DFT results

HSE run on bismuth pyrostannate (Bi₂Sn₂O₇) (C2/m, monoclinic) finished: calculated band gap = 2.8 eV [experimental value: Bi2Sn2O7 (phase not stated): optical gap 2.75 eV (Tauc plot, hydrothermal powder, UV-vis diffuse reflectance)]
HSE run on Zn₂Hg₂CdSe₅ (Imm2, orthorhombic) finished: calculated band gap = 0.9 eV
r²SCAN run on NiRbPF₆ (P3, trigonal) finished: calculated band gap = 2.6 eV
HSE run on NiTiTa₂ (P4mm, tetragonal) finished: calculated band gap = 0.0 eV
HSEsol+SOC run on ThLiNS (R-3m, rhombohedral) finished: calculated band gap = 2.7 eV
HSE run on GaAgSc (P-6m2, hexagonal), uniaxial [1-100] strain of +1.5% finished: calculated band gap = 0.0 eV
GGA-PBEsol run on RhBi₂ (C2/m, monoclinic) finished: calculated band gap = 0.0 eV [experimental value: RhBi2 (phase not stated): band gap 0 eV (a metal, no gap)]
MN12-SX run on Pb3CdS4 (Pmmm) finished: calculated band gap = 0.9 eV
MS-PBEl run on PtS (P42/mmc) finished: calculated band gap = 0.7 eV [experimental value: optical gap 0.8 eV (298 K)]
HSE run on AcCsSe₂ (P6₃/mmc, hexagonal) finished: calculated band gap = 3.3 eV
HISS run on AlGa₄As₃N₂ (C2, monoclinic), under 8 GPa finished: calculated band gap = 1.9 eV
r2SCAN50 run on TaRbSCl₄ (C2, monoclinic), under biaxial strain of +1% in the (010) plane finished: calculated band gap = 6.2 eV
WC run on NaBaScWO6 (F-43m) finished: calculated band gap = 2.2 eV
vdW-DF-cx run on Ir₄N (Pm-3m, cubic) finished: calculated band gap = 0.0 eV
evGW0@r2SCAN run on Bi₂SrO₄ (R-3m, rhombohedral), uniaxial [11-20] strain of +4.5% finished: calculated band gap = 3.1 eV
HSE12s run on Pb₂MgI₆ (C2/m, monoclinic), uniaxial [010] strain of -1.5% finished: calculated band gap = 3.1 eV
HSE03+SOC run on PtGaSi (P4/nmm) finished: calculated band gap = 0.0 eV
HSE03 run on TiAs (P63/mmc), at 2.5 GPa finished: calculated band gap = 0.0 eV
HSE run on Zn₃HgS₄ (P3m1, trigonal) finished: calculated band gap = 1.9 eV
HSE run on SnCa₂SeS₂ (C2, monoclinic) finished: calculated band gap = 1.9 eV
rev-vdW-DF2 run on magnesium boronitride (Mg₃BN₃) (P6₃/m, hexagonal), under 9 GPa finished: calculated band gap = 2.4 eV
HSE run on InGaZnSc (Pmmm, orthorhombic) finished: calculated band gap = 0.0 eV
GW (G0W0@HSE06) run on CuGeF₆ (P-1, triclinic), under biaxial strain of -1.5% in the (001) plane finished: calculated band gap = 8.6 eV
WC run on B2 IrY finished: calculated band gap = 0.0 eV
HSE run on VHfN₂ (P-6, hexagonal) finished: calculated band gap = 0.0 eV
HISS run on SrCaLa₄C₂Sn₂ (I4/mmm, tetragonal) finished: calculated band gap = 0.0 eV
SCAN0 run on SnGeO₂ (P2₁, monoclinic) finished: calculated band gap = 3.6 eV
PBE0-1/3 run on Rb2VCl3F (Immm), +0.8% uniaxial strain along [001] (remark: not the ground state) finished: calculated band gap = 5.3 eV
HSE run on WTa (Cmm2, orthorhombic) finished: calculated band gap = 0.0 eV
rVV10 run on PtZrSe₂Te₂ (P3m1, trigonal), uniaxial [11-20] strain of +0.75% finished: calculated band gap = 0.0 eV
WC run on Sr2HfSe4 (I4/mmm) finished: calculated band gap = 0.2 eV
HSE run on ZnCu₂GeSe₃Te (Cm, monoclinic) (remark: doubtful) finished: calculated band gap = 0.7 eV